DFT results

## BaSrMn2O5 [Pbam, no. 55]
r²SCAN+U results
calculated electronic band gap: 1.85 eV

## Mg6Ir2O9 [P-31m, no. 162]
hybrid DFT (HSE06) results
calculated electronic band gap: 3.68 eV

## NbV7S14 [P-3, no. 147]
hybrid DFT (HSE06) results
calculated electronic band gap: 0.00 eV

## BiTaO5 [Cc, no. 9]
hybrid DFT (HSE06) results
calculated electronic band gap: 2.12 eV

## La3Al5O12 [Ia-3d, no. 230]
hybrid DFT (HSE06) results
calculated electronic band gap: 5.24 eV

## LuBiMg2O6 [P-1]
hybrid DFT (HSE06) results
calculated electronic band gap: 3.20 eV

## KTiON [Pca2_1, no. 29]
GW (G0W0 from r²SCAN) results
calculated electronic band gap: 4.31 eV

## HfW2Mo9N6 [Imm2]
DFT (r2SCAN) results
calculated electronic band gap: 0.00 eV